Calculated properties

Crystal & Symmetry & System & Theory & RPA adsorption energy of H2O [eV] & RPA adsorption energy of NH3 [eV] & RPA adsorption energy difference (H2O minus NH3) [eV] \\
\hline
hexagonal IrOs3(0001) surface & P6_3/mmc, #194 & sites: 1 & RPA, on RPBE's structures & -0.46 & -1.09 & 0.63 \\